## Zr2CN [R-3m]
DFT-r2SCAN results
ratio of the second-greatest to the greatest of the three principal plasma energies: 1
share of sunlight that a flat surface absorbs: 42 %
transmittance of daylight through a film 10 nm thick: 71 %
plasmonic quality −ε1/ε2 at 800 nm: 1.892
reflectance at 800 nm: 74 %
contrast of the reflectance between polarisations at 800 nm: 8 points

## CaNb2O6 [P21/c], (011) face
DFT-r2SCAN results
surface energy: 0.96 J/m²

## Ca3CrS5 [P63/mcm], (0001) face
DFT-r2SCAN results
surface energy: 0.70 J/m²

## BiSb2Te3 [P-3m1]
r2SCAN+D4 results
volume: 33.6 Å³ per atom